Ni₂Cu₃ [R3̄m] | r2SCAN | electrons per atom (filled shells, Ni 3d): 8.9 | band centre from the Fermi level (filled shells, Ni 3d): -1.71 eV | electrons per atom (filled shells, Cu 3d): 9.8 | band centre from the Fermi level (filled shells, Cu 3d): -2.98 eV
ZnMnCr₂F₈ [C2/m] | r2SCAN+U | electrons per atom (filled shells, Zn 3d): 10 | band centre from the valence band top (filled shells, Zn 3d): -6.49 eV | electrons per atom (filled shells, Mn 3d): 5.1 | band centre from the valence band top (filled shells, Mn 3d): -3.65 eV | electrons per atom (filled shells, Cr 3d): 4.3 | band centre from the valence band top (filled shells, Cr 3d): -1.59 eV
PdSbSe₄ [C2/m] | r2SCAN+rVV10 | electrons per atom (filled shells, Pd 4d): 8.7 | band centre from the Fermi level (filled shells, Pd 4d): -4.30 eV | electrons per atom (filled shells, Sb 5s): 1.7 | band centre from the Fermi level (filled shells, Sb 5s): -9.77 eV | electrons per atom (filled shells, Sb 5p): 2.6 | electrons per atom (filled shells, Se 4p): 4.3
Cu₃Au₂Al₂ [C2/m] | r2SCAN | electrons per atom (filled shells, Cu 3d): 9.8 | band centre from the Fermi level (filled shells, Cu 3d): -3.05 eV | electrons per atom (filled shells, Au 5d): 9.6 | band centre from the Fermi level (filled shells, Au 5d): -5.88 eV | electrons per atom (filled shells, Al 3p): 2.5 | band centre from the Fermi level (filled shells, Al 3p): -4.62 eV
K3AcSc2Te6 [C2/m] | r2SCAN+rVV10 | electrons per atom (filled shells, K 3p): 6.0 | band centre from the valence band top (filled shells, K 3p): -13.86 eV | electrons per atom (filled shells, Sc 3d): 1.6 | band centre from the valence band top (filled shells, Sc 3d): -1.75 eV | electrons per atom (filled shells, Ac 6d): 1.9 | electrons per atom (filled shells, Ac 5f): 0.5
InSnP14 [Pnma] | r2SCAN | electrons per atom (filled shells, In 5s): 1.2 | band centre from the Fermi level (filled shells, In 5s): -6.95 eV | electrons per atom (filled shells, In 5p): 1.6 | band centre from the Fermi level (filled shells, In 5p): -5.92 eV | electrons per atom (filled shells, Sn 5s): 1.8 | band centre from the Fermi level (filled shells, Sn 5s): -6.92 eV
Y₄PdZn₂Al [R3̄m] | r2SCAN | electrons per atom (filled shells, Al 3p): 2.6 | band centre from the Fermi level (filled shells, Al 3p): -1.96 eV
zinc blende MgTe | r2SCAN+rVV10 | electrons per atom (filled shells, Te 5s): 1.9 | band centre from the valence band top (filled shells, Te 5s): -9.86 eV | electrons per atom (filled shells, Te 5p): 5.3 | band centre from the valence band top (filled shells, Te 5p): -1.39 eV
Rb₂MgMnCl₆ [R3̄m] | r2SCAN+U+rVV10 | electrons per atom (filled shells, Rb 4p): 6.0 | band centre from the valence band top (filled shells, Rb 4p): -9.48 eV | electrons per atom (filled shells, Mn 3d): 5.2 | band centre from the valence band top (filled shells, Mn 3d): -2.84 eV | electrons per atom (filled shells, Cl 3p): 5.7 | band centre from the valence band top (filled shells, Cl 3p): -2.29 eV
Ti4TaGe3 [I4/mcm] | r2SCAN | electrons per atom (filled shells, Ge 4p): 3.2 | band centre from the Fermi level (filled shells, Ge 4p): -3.29 eV
V3Co3Ga2 [R3m] | r2SCAN | electrons per atom (filled shells, V 3d): 3.9 | band centre from the Fermi level (filled shells, V 3d): -2.27 eV | electrons per atom (filled shells, Co 3d): 7.8 | band centre from the Fermi level (filled shells, Co 3d): -2.50 eV | electrons per atom (filled shells, Ga 4s): 1.2 | band centre from the Fermi level (filled shells, Ga 4s): -7.98 eV
Ta₄C₂AsP [P6̄m2] | r2SCAN | electrons per atom (filled shells, As 4p): 3.7 | band centre from the Fermi level (filled shells, As 4p): -4.51 eV | electrons per atom (filled shells, P 3p): 3.7 | band centre from the Fermi level (filled shells, P 3p): -4.70 eV